Simulation summary

According to rev-vdW-DF2, monoclinic AlCu4 (C2/m) has a DOS near EF (about ±0.2 eV) of 0.291 states/eV per atom.

According to r²SCAN, hexagonal C5VW4 (P-6m2) has a mass per unit volume of 13.78 g/cc, an average nearest-neighbor distance of 2.174 angstrom, an a of 2.902 angstrom, a lattice parameter c of 13.98 angstrom and a mean distance d_avg of the 6 nearest atoms from the V site of 2.148 angstrom.

According to GGA-PBEsol, rock-salt BaO (Fm-3m) (at 2 GPa) has an average volume per atom of 20.2 Å³ per atom.

According to r2SCANh, hexagonal AlGaN3Y (P6_3mc) (fixed ScGaAlN3 cell) has a calculated minimum direct band gap of 3.800 eV.

At the SCAN level, cubic NbNi2 (Fd-3m) shows a formation enthalpy of -0.18 eV per atom.

At the r²SCAN level, blue gold (AuIn2) (under uniaxial strain of +0.75% in the [110] direction) shows a DOS near EF (about ±0.2 eV) of 0.331 states/eV per atom, an average band velocity magnitude at EF of 12.13 10⁵ m/s, a total energy per atom referenced to zero strain of -0.027 meV per atom and an axial stress under uniaxial loading (tensile positive) of 0.174 GPa.

At the PET-OMAD-S (machine-learned potential) level, half-Heusler PtSnZr shows an incompressibility of 132 GPa.

At the GGA-PBEsol level, cubic As4Hf3 (I-43d) shows an incompressibility of 130 GPa.